Calculated properties

formula & case & theory & remark & (+1/0) charge transition level above the VBM of amorphous HfO$_2$ [eV] \\
\hline
O vacancy in the vicinity of the a-Al$_2$O$_3$/a-HfO$_2$ interface & 4.1 Å into the amorphous HfO2 from interface 2, at a site bonded to 3 Hf & r²SCAN & one site in one model; the glass itself may hold the carrier; the same calculation in HSE06 missed its lab check & 4.07 \\
an O vacancy near the interface of amorphous HfO2 on amorphous SiO2 & 1.2 Å into the amorphous HfO2 from interface 1 & HSE06 & one site in one model; a metastable level; this method missed its lab check & 3.70 \\